First-principles data

SevenNet-0 (machine-learned potential) run on LiScRhSb (space group F-43m) finished: volume = 16.8 Å³/atom
DFT-LDA run on Al2TaC2 (space group Immm), at a pressure of 4.5 GPa finished: density of states within about 0.2 eV of the Fermi level = 0.420 states/eV per atom